DFT results

Calculations on a Zn atom (bonded to 3 O; to 4 O without the defect; 3.32 Å from the defect) at interstitial H (charge -1; as a hydroxyl; nearest metals Ga at 2.5 Å, Ga at 2.7 Å, In at 2.7 Å, Ga at 3.3 Å and Zn at 3.3 Å) in amorphous InGaZnO4 of low density (5.24 g/cm³) with HSE06 on r2SCAN geometries (remark: such values missed their lab check; a learned potential made the glass; metals trap two of the electrons, and in HSE06 such forms are almost never as stable as charge +1; includes a lasting rearrangement of the glass) yield a ⁶⁷Zn quadrupole coupling constant (C_Q) of -20.6 MHz.
With ωB97M-V/SMD//B3LYP-D4 with 12 explicit outer waters, we obtain for [WO₂F₄]2- + HF = [WOF₅(OH)]2- (aqueous) (remark: not checked against measurements, and ωB97M-V/SMD's mean absolute error on binding constants is 1.8 log units) a base-10 logarithm of the equilibrium constant at 25 °C of -8.6 and a standard Gibbs free energy change for the reaction at 25 °C of 49.2 kJ/mol.
With r2SCAN+rVV10, we obtain for charge-compensated Gd-doped tetragonal Hf₀.₅Zr₀.₅O₂ (P42/nmc) with Gd on 6.25% of cation sites and vacancies on 1.56% of O sites (clamped to the polar phase's (001) plane at -2% biaxial strain, in its own lowest orientation, one quasi-random Hf15Zr15Gd2O63 cell) an ECN of O of 3.4 and a mean bond distance of O to its bonded neighbours of 2.145 Å.
With rev-vdW-DF2, we obtain for CH₃CH₂OH* dissociation to CH₃CHOH* + H* on CO/Rh(111) with 9.9 CO species/nm² (1.01 nm² cell) (remark: the barrier may be too high, as the path starts above the reactants' lowest state; the barrier may be too low, as DFT didn't follow the whole path) a C-H bond length in the transition state (breaking bond) of 1.67 Å, an imaginary frequency of the transition state (magnitude, rigid slab) of 277 1/cm, a transition-state net Bader charge of the adsorbate of 0.53 e and a zero-point energy correction to the forward activation energy of -0.17 eV.
With PBEsol, we obtain for the band of the O-H stretch of hydrogen-bonded OH bonded to Si (the higher in wavenumber of 2 such; one mode per cell) at the reacting site after the step O-H* + SiPh(OMe)3 → O-SiPh(OMe)2* + MeOH on alpha-cristobalite SiO₂ (101) surface carrying 4.9 × 10¹⁴ single silanols/cm² (1.6 nm² cell) (remark: the product may have lower forms) a mean bond length ⟨r⟩ of the stretching bonds of 0.990 Å.
Calculations on the reaction Ir(CH2CHCHCH2)(Cp)* → Ir(Cp)* + CH2CHCHCH2* on Ir(211) with optB88-vdW//rev-vdW-DF2 (remark: this method puts whole depositions too far uphill) yield a reaction energy with each species adsorbed separately of -1.89 eV.
With r2SCAN with HSE06 band edges + a polaron self-interaction correction, we obtain for Gd_Si in zircon-type ZrSiO₄ (remark: the host's gap may be too narrow; the carriers probably lie mostly on the host's atoms; this method missed its lab check; 4f levels left out) a (0/1-) level relative to the valence band maximum of 2.07 eV and a (0/1-) level's depth below the conduction band minimum of 4.38 eV.
With LDA, we obtain for GaN (wurtzite), Sc content 33.3% of cation sites ((0001) film at +1% biaxial strain, one quasi-random Ga32Sc16N48 cell, uniform polarization reversal through the layered hexagonal structure) a half of the polarisation reversal 2P_s along the c-axis of 112.9 μC/cm2.
With DD-PBE0 on r2SCAN geometries, we obtain for an interstitial Na atom in fluorinated silicate glass (SiOF) containing 7% F (Fermi level at mid-gap) (remark: not checked against measurements; the glass is a bond-switching model) a ground-state charge state of 1 e.
Calculations on atomic bromine adsorbed on Si-terminated Mo₃Si(110) with r2SCAN+rVV10//rev-vdW-DF2 (remark: the same calculation in rev-vdW-DF2 missed its lab check) yield an adsorption energy ΔE_ads (exothermic negative) of -2.97 eV and an energy of formation from HBr(g) and H₂(g) of -1.28 eV.
With HSE06, we obtain for Rh_Ti in anatase titanium(IV) oxide (#141) (with the pure elements as reservoirs) (remark: a hybrid suits this metal reservoir poorly; not checked against measurements) an E_f(q = -1, EF = E_VBM) of 10.41 eV.
With rev-vdW-DF2//r2SCAN+rVV10, we obtain for tetrakis(dimethylamido)hafnium adsorbed on a full inhibitor layer of methanesulfonic acid (bound by MeSO3H + NH2* → CH3SO3* + NH3; 3.4 per nm²) on amorphous Si3N4 with 4.3 NH2 and 4.3 NH per nm² (1.16 nm² cell) (remark: not checked against measurements; one patch of a glass that a learned potential made; the slab has a lower form) an adsorption energy for molecular (undissociated) adsorption, negative if favorable of -0.70 eV.
With r2SCAN+rVV10, we obtain for Pbca HfO₂ doped with W on 6.25% of cation sites, charge-compensated by vacancies on 3.12% of cation sites (stress-free, one quasi-random Hf29W2O64 cell) an ECN of W of 6.1, a mean bond distance of W to its bonded neighbours of 1.967 Å, an ECN of Hf of 6.8, a mean bond distance of Hf to its bonded neighbours of 2.129 Å, an ECN of O of 3.3 and a mean bond distance of O to its bonded neighbours of 2.111 Å.
Calculations on an O atom (neighbours In at 2.12 Å (which has 5 O), In at 2.17 Å (6 O), In at 2.17 Å (5 O)) in amorphous In-Ga oxide (In:Ga = 3:1) (defect-free, quenched sample 3) with r2SCAN (remark: not checked against measurements; a learned potential made the glass) yield an O 1s BE shift (initial state only) vs. mean O BE of the defect-free film of 0.16 eV.
With HSE06-D3//r2SCAN+rVV10, we obtain for SiMe3Cl adsorbed on AlN(0001), with NH2 on three in four of the top Al atoms and NH3 on the rest (coverage 1.00 per nm², intact) (remark: not checked against measurements; the slab has an unscreened polarization field) an adsorbate binding energy Eb (more negative = stronger binding) of -0.47 eV.
With RPBE + a wind-force scattering model, we obtain for the jump of one host Sc atom into a neighboring Sc vacancy in Al3Sc (Pm-3m) (4.09 Å jump with fractional vector 1, 0, 0) (remark: the same calculation in r2SCAN missed its lab check; may depend on the cell's size; another atom leaves its site on the way; its sign is often wrong in transition metals) a wind effective charge–resistivity product K for current along the hop direction (negative if the atom is pushed with the electrons) of -293 micro-ohm cm.
Calculations on O vacancy with 2 added F atoms near the amorphous Al₂O₃/amorphous In₃GaZn₂O₈ interface (0.4 Å into the amorphous Al2O3 from interface 2) with r2SCAN (remark: one site in one model; a nearby site is lower; a lower state of another sort isn't counted; includes a wider rearrangement of the stack; a lower structure may be missing; not checked against measurements) yield a total energy gain from adding 2 free F atoms, with the Fermi level at the top of the valence band of amorphous In₃GaZn₂O₈ of 7.38 eV, an E_bind(2 F) referenced to free atoms, positive for binding, at EF = midgap of a-In₃GaZn₂O₈ of 8.56 eV and an energy required to remove 2 F as free atoms, with EF at the CBM of amorphous In₃GaZn₂O₈ of 9.74 eV.
With r2SCAN, we obtain for an O atom (bonded to 2 In and 2 Zn; 3.05 Å from the defect) at an O vacancy holding one H (charge +1; as H on metal; the missing O was bonded to 2 In and 2 Zn; nearest metals In at 2.1 Å, Zn at 2.2 Å, Zn at 2.6 Å, In at 2.6 Å and Zn at 3.3 Å) in amorphous In-Zn oxide (In:Zn = 2:1) (remark: not checked against measurements; a learned potential made the glass; without the cell's charged background, about 0.2 eV higher per unit of positive charge; with the core hole its sign may differ) an O 1s BE shift (initial state only) vs. mean O BE of the defect-free film of 0.05 eV and a defect-induced initial-state shift in the O 1s binding energy of the same atom of 0.09 eV.
With PBEsol, we obtain for interstitial O at the asymmetric 22° grain boundary (10 -9 -1 7)/(5 -11 6 7) in hcp Ru (site ranked 55 of 136 from the most stable by a learned potential, 0.84 solute atoms per nm²) (remark: not checked against measurements) a ΔE_seg (reference: solute at its most stable site in bulk Ru, negative = favourable) of -1.53 eV.
With r2SCAN+rVV10, we obtain for HfO₂ in the tetragonal P42/nmc phase with 12.5% silicon substitution on the cation sublattice (stress-free, one quasi-random Hf28Si4O64 cell) (remark: not checked against measurements; the tetragonal cell is distorted, and is tetragonal only on average) a calculated energy band gap (counting any defect levels) of 4.54 eV.
With ωB97X-D3(BJ), we obtain for the reactant complex of the gas-phase protolysis MoH2Cp2 + HI → MoHCp2I + H2 (singlet) a hydrogen–hydrogen distance for the bond formed by the reaction of 1.64 Å and a Mayer bond index for the H-H bond formed by the reaction of 0.05.
With r2SCAN+rVV10, we obtain for a parallel bilayer of WSi2N4 sliding from AbBcBbA BcCaCcB to AbBcBbA CaAbAaC stacking (sites lettered from the bottom, anions in capitals) (remark: not checked against measurements) an electrostatic potential step change (top − bottom, in vacuum) of -267.2 mV, a reversible 2D polarisation P⊥ (half the absolute change in perpendicular dipole moment per unit area) of 1.183 pC/m, an interlayer binding energy per unit area of 27.21 meV Å⁻², a potential energy barrier for sliding one layer over the other of 12.71 meV per unit cell, an area-normalised energy barrier to interlayer sliding of 1.751 meV Å⁻² and an interlayer shear strength of 524 MPa.
Calculations on C_O in β-gallium sesquioxide (#12) (charge 0, at a 3-fold site of O, Cs symmetry, local vibrational mode: the only one) with RPBE at r2SCAN's lattice (remark: its lab check passed, but had no case like this; may lie within the host's longitudinal optical band) yield a vibrational frequency in the harmonic approximation of 820 1/cm.
Calculations on the reaction [C12H28NSi]* + HfCl4 → Cl* + [C12H28NSi]HfCl3* at a full inhibitor layer of (dimethylamino)dimethyl(octyl)silane (bound by SiMe2(nOct)(NMe2) → SiC12H28N* + ½ H2; 1.3 per nm²) on bare Cu(111) (1.48 nm² cell) with optB88-vdW//r2SCAN+rVV10 (remark: not checked against measurements) yield an energy of the transition state with respect to the separated reactants of 0.57 eV, an activation energy Ea referenced to the adsorbed state of 1.12 eV and an energy change of reaction from isolated reactants to adsorbed products of 0.31 eV.
Calculations on Os on Ga's site in wurtzite GaN (P63mc) (net spin 0 μB at charge +1 and 1 μB at charge 0) with HSE06 (remark: such values missed their lab check) yield a luminescence band width at 0 K for capture of a hole by the defect with charge 0 of 0.39 eV.
Calculations on the recoil ejection of F from the surface of Si0.5Ge0.5(100)-(2×1), with one H on each dimer atom, then modified (H replaced by F: 0.8 per nm²) (kick along the outward normal to the F atom, which has 1 F-Si bond to the surface and lies 0.06 Å below the highest atom, 1.22 nm² cell at 0 K) with r2SCAN molecular dynamics (remark: not checked against measurements) yield a threshold recoil energy Eth of 6.65 eV and a minimum recoil energy for ejection over the removal energy at frozen geometry of 1.14.
With DD-PBE0 on HSE06 geometries, we obtain for a nearest-neighbor Sn_Si–V_Si pair in c-elemental silicon (charge 0, spin 1, about D3d symmetry, nucleus: Si with 3 Si at 2.35 to 2.40 Å and 1 Sn at 2.86 Å, with the most spin, mean of 6 alike) (remark: the ground state is unsure; the isotropic part lacks core polarization) a ²⁹Si isotropic hf coupling (Axx + Ayy + Azz)/3 of -63.5 MHz and a ²⁹Si anisotropic hyperfine parameter b (with A∥ = a + 2b) of -10.0 MHz.
Calculations on the gas-phase dissociation BH(OMe)⁺ → B(OMe)⁺ + H with ωB97M-V//ωB97X-D3(BJ) (remark: not checked against measurements) yield an E_diss at 0 K of 5.07 eV.
Calculations on the gas-phase silylation TiCl4 + SiH2Cl2 → Ti(SiHCl2)Cl3 + HCl with ωB97X-D3(BJ) yield a change in entropy from reactants to products at 298 K and 1 bar of 1.4 J/(mol K) and a ZPE correction to ΔH_rxn of -6.8 kJ/mol.
Calculations on the gas-phase dissociative electron attachment e⁻ + Al(CF3)Cl2 → Al(CF3)Cl + Cl⁻ with B2GP-PLYP-D3(BJ)//ωB97X-D3(BJ) (remark: not checked against measurements) yield a thermodynamic energy threshold E_thr at 0 K of 1.42 eV.
Calculations on Bi_La in C-type lanthanum sesquioxide (on the 8a site with 6 O neighbours at a mean 2.45 Å) with HSE06 yield a most positive stable charge state of 2 e and a lowest stable defect charge state of -2 e.
Calculations on gaseous GeH(OMe)3 (name: trimethoxygermane) with B2GP-PLYP-D3(BJ)//ωB97X-D3(BJ) (remark: not checked against measurements; the ion is at best metastable) yield an adiabatic electron affinity of -0.36 eV and an anion vertical detachment energy of 1.77 eV.